Simulation summary

According to LAK on r2SCAN geometries, an In atom (with a share of the trapped electrons; neighbours O at 2.13, 2.19, 2.38 and 2.61 Å; nearest metal Zn at 2.94 Å; 2.87 Å from the defect) at interstitial H (charge -1; as a hydroxyl; nearest metals Ga at 2.4 Å, Ga at 2.6 Å, Zn at 2.9 Å, In at 2.9 Å and Zn at 3.0 Å) in amorphous InGaZnO4 (remark: such values missed their lab check, which had only other elements; a learned potential made the glass; it may ionize in a larger cell; metals trap two of the electrons, and in HSE06 such forms are almost never as stable as charge +1; includes a lasting rearrangement of the glass) has a quadrupole coupling C_Q of ¹¹⁵In of 211 MHz and a field-gradient asymmetry η of 0.50.